First-principles data

[r²SCAN] F2 Gd1 Se2 Y1 in P4mm, tetragonal: number of electrons in occupied 5d states per Gd atom = 1.4, gadolinium 5d band centre (filled states only, valence band top at zero) = -3.35 eV, number of electrons in occupied 4f states per Gd atom = 7.1, gadolinium 4f band centre (filled states only, valence band top at zero) = -4.83 eV, number of electrons in occupied 4d states per Y atom = 1.4, yttrium 4d band centre (filled states only, valence band top at zero) = -3.37 eV
[r2SCAN+rVV10] C10H8Br2CuN2 in C2/c, monoclinic: number of electrons in occupied 2p states per C atom = 2.6, carbon 2p band centre (filled states only, valence band top at zero) = -5.39 eV, number of electrons in occupied 4p states per Br atom = 5.6, bromine 4p band centre (filled states only, valence band top at zero) = -1.51 eV
[r²SCAN] MgGaGe in R-3m: number of electrons in occupied 4p states per Ge atom = 3.5, occupied Ge 4p band center relative to the Fermi level = -3.50 eV
[r²SCAN] Cu1 F6 Hg1 K1 in P312, trigonal: number of electrons in occupied 2p states per F atom = 5.7, fluorine 2p band centre (filled states only, valence band top at zero) = -2.18 eV
[r²SCAN] Br6 O10 Pb13 in C2/c, monoclinic: number of electrons in occupied 4p states per Br atom = 5.4, bromine 4p band centre (filled states only, valence band top at zero) = -2.09 eV
[r²SCAN] Cu1 La1 Mg1 Sn2 in I-4m2, tetragonal: number of electrons in occupied 5d states per La atom = 2.2, occupied La 5d band center relative to the Fermi level = -2.39 eV, number of electrons in occupied 4f states per La atom = 0.2, occupied La 4f band center relative to the Fermi level = -1.50 eV, number of electrons in occupied 3d states per Cu atom = 9.8, occupied Cu 3d band center relative to the Fermi level = -3.23 eV
[r²SCAN] B1 Pt1 V1 in Cmcm, orthorhombic: number of electrons in occupied 3d states per V atom = 3.9, occupied V 3d band center relative to the Fermi level = -2.86 eV, number of electrons in occupied 5d states per Pt atom = 8.9, occupied Pt 5d band center relative to the Fermi level = -3.78 eV, number of electrons in occupied 2p states per B atom = 2.6, occupied B 2p band center relative to the Fermi level = -5.41 eV
[r²SCAN] Ca1 Ge2 La1 Pd1 in C2/m, monoclinic: number of electrons in occupied 4s states per Ge atom = 1.5, occupied Ge 4s band center relative to the Fermi level = -8.43 eV, number of electrons in occupied 4p states per Ge atom = 3.1, occupied Ge 4p band center relative to the Fermi level = -2.35 eV
[r²SCAN] Ge6 Ir7 Mg4 in Im-3m, cubic: number of electrons in occupied 5d states per Ir atom = 8.2, occupied Ir 5d band center relative to the Fermi level = -2.72 eV, number of electrons in occupied 4s states per Ge atom = 1.5, occupied Ge 4s band center relative to the Fermi level = -9.05 eV, number of electrons in occupied 4p states per Ge atom = 3.1, occupied Ge 4p band center relative to the Fermi level = -3.71 eV
[r²SCAN] Ag2 Ba1 O4 Si1 in I-42m, tetragonal: number of electrons in occupied 2p states per O atom = 5.2, oxygen 2p band centre (filled states only, valence band top at zero) = -3.79 eV
[r2SCAN+U] tantalite (ferrous tantalate): number of electrons in occupied 3d states per Fe atom = 6.1, iron 3d band centre (filled states only, valence band top at zero) = -3.35 eV, number of electrons in occupied 5d states per Ta atom = 2.3, tantalum 5d band centre (filled states only, valence band top at zero) = -5.63 eV, number of electrons in occupied 2p states per O atom = 4.9, oxygen 2p band centre (filled states only, valence band top at zero) = -4.45 eV
[r²SCAN] Ba2InSnO6 in Fm-3m: number of electrons in occupied 5p states per Ba atom = 5.9, occupied Ba 5p band center relative to the Fermi level = -10.33 eV, number of electrons in occupied 5s states per In atom = 0.5, occupied In 5s band center relative to the Fermi level = -5.31 eV, number of electrons in occupied 5p states per In atom = 0.7, occupied In 5p band center relative to the Fermi level = -3.10 eV